First-principles data

Ti4V3MoN4 in Pmm2 by PBEsol => volume 12 Å^3/atom
HfSiCSn in Pmm2 by MACE-MPA-0 (machine-learned potential) => volume 18 Å^3/atom
CsNaNiF4 in I4mm, no. 107 by PBEsol => volume 17 Å^3/atom
YScAl2O6 in P21/c, no. 14, external pressure of 2.5 GPa by PET-OMAD-S+D3(BJ) (machine-learned potential) => volume 11 Å^3/atom